Compound	Case	Method	Remark	Result
TiN(100) (clean surface)	MoCl5 adsorbed on a full inhibitor layer of 1,3-diisopropylimidazol-2-ylidene (bound by IiPr → C9H15N2* + ½ H2; 1.7 per nm²), supercell area of 1.78 nm²	r2SCAN+rVV10	its electronic state is in doubt	shortest adsorbate–surface Cl–Ti distance (Cl of the adsorbate, Ti of the surface) 2.53 angstrom; h(Mo) of the precursor above the uppermost heavy atom of the unperturbed layer -0.4 angstrom; net QTAIM (Bader) charge of the adsorbed species -1.59 e
amorphous SiO2 surface bearing 4.1 OH groups per nm²	reaction CCTBA → Co2(CO)5(C6H10)* + CO (CCTBA = dicobalt hexacarbonyl tert-butylacetylene) at a full inhibitor layer of (dimethylamino)trimethylsilane (bound by SiMe3(NMe2) + H* → SiC3H9* + C2H7N; 2.8 per nm²), surface cell area 1.45 nm², p = 10 Pa	transition-state theory on optB88-vdW//r2SCAN+rVV10	not checked against measurements; from a constrained structure, not a true saddle; one patch of a glass that a learned potential made; the slab has a lower form; with estimated vibrations	Arrhenius activation energy of the reaction from the adsorbed state at 250 °C 4.06 eV; base-10 logarithm of the unimolecular rate constant from the adsorbed state in s⁻¹ at 250 °C -24.5; log10 of the reaction probability at 250 °C -35.7
bare Cu(111) surface	reaction CoCp(CO)2 → Co(CO)2* + C5H5* (CoCp(CO)2 = dicarbonyl(cyclopentadienyl)cobalt) at a full inhibitor layer of butanethiol (bound by BuSH → C4H9S* + ½ H2; 6.1 per nm²), surface cell area 1.48 nm², p = 10 Pa	transition-state theory on r2SCAN+rVV10	not checked against measurements; a structure isn't fully relaxed; from a constrained structure, not a true saddle; the inhibitors move aside, over an unknown barrier; with estimated vibrations	base-10 logarithm of the Arrhenius A factor for reaction from the adsorbed precursor state in s⁻¹ at 250 °C 12.6; base-10 logarithm of the unimolecular rate constant from the adsorbed state in s⁻¹ at 250 °C -46.9
amorphous HfO2 surface bearing 6.7 OH groups per nm²	tetraisopropoxohafnium adsorbed on a full inhibitor layer of bis(dimethylamino)dimethylsilane (bound by SiMe2(NMe2)2 + H* → SiC4H12N* + C2H7N; 1.7 per nm²), supercell area of 1.19 nm²	r2SCAN+rVV10	not checked against measurements; crowded by its periodic images; one patch of a glass that a learned potential made	adsorption energy for molecular (undissociated) adsorption, negative if favourable -1.01 eV
bare W(110) surface	reaction Hf(NMe2)4 → C8H23HfN4* + H* (by C-H scission; Hf(NMe2)4 = tetrakis(dimethylamido)hafnium) at a full inhibitor layer of pinacolborane (bound by HBpin → BC6H12O2* + ½ H2; 2.7 per nm²), less one molecule per cell,, supercell area of 1.48 nm²	r2SCAN+rVV10	-	atoms-in-molecules (AIM) charge of the reacting W atom at the transition state 0.24 e; atoms-in-molecules (AIM) charge of the reacting C atom at the transition state 0.24 e; atoms-in-molecules (AIM) charge of the reacting H atom at the transition state -0.18 e
bare Ru(0001) surface	reaction [C4H9S]* + RuCpEt(CO)2 → [C4H9S]Ru(C5H5)Et(CO)* + CO (RuCpEt(CO)2 = dicarbonyl(cyclopentadienyl)(ethyl)ruthenium) at a full inhibitor layer of butanethiol (bound by BuSH → C4H9S* + ½ H2; 5.7 per nm²), less one molecule per cell,, surface cell area 1.57 nm², p = 10 Pa	transition-state theory on r2SCAN+rVV10	not checked against measurements; from a constrained structure, not a true saddle; with estimated vibrations	base-10 logarithm of the unimolecular rate constant from the adsorbed state in s⁻¹ at 250 °C -13.6
bare Mo(110) surface	reaction MoO2Cl2 → MoO2Cl2* (between the inhibitors) at a full inhibitor layer of CF3C2H4SH (bound by CF3C2H4SH → C3H4SF3* + ½ H2; 5.9 per nm²), less one molecule per cell,, surface cell area 1.54 nm², p = 10 Pa	transition-state theory on r2SCAN+rVV10	not checked against measurements; from a constrained structure, not a true saddle; the reference layer relaxed to a lower form; the top may be a constrained point on the way into the layer; with estimated vibrations	log10 of net reaction events per site per second at 250 °C, disregarding competing reactions -2.6; log10 of net reaction events per site per second at 400 °C, disregarding competing reactions -2.1; log10 of net reaction events per site per second at 550 °C, disregarding competing reactions -1.8
Si0.5Ge0.5(100)-(2×1):H (1 H per dimer atom)	reaction Ge-H* + MoCl5 → Ge-Cl* + MoHCl4, surface cell area 1.22 nm², p = 10 Pa	transition-state theory on r2SCAN+rVV10	this method missed its lab check on sticking probabilities; one random arrangement of the alloy; with estimated vibrations	base-10 logarithm of the Arrhenius A factor for reaction from the adsorbed precursor state in s⁻¹ at 250 °C 12.1; base-10 logarithm of the unimolecular rate constant from the adsorbed state in s⁻¹ at 250 °C 6.1